Calculated properties

compound & symmetry & case & theory & calculated energy band gap [eV] \\
\hline
Ga₂InS₂Se & Cm & - & HISS & 2.44 \\
PbB₂SnO₆ & R-3 & +3% uniaxial strain along [0001], other dimensions held & r²SCAN & 4.04 \\